Simulation summary

According to r2SCAN, GeSi7 [R3m] (remark: without LO-TO splitting) has a top optical phonon of 510 cm⁻¹. At the MACE-MPA-0 (machine-learned potential) level, PtPdSi₂ [Cc, no. 9] ((010) biaxial strain, ε = +3%) shows a volume of 15.4 Å³ per atom.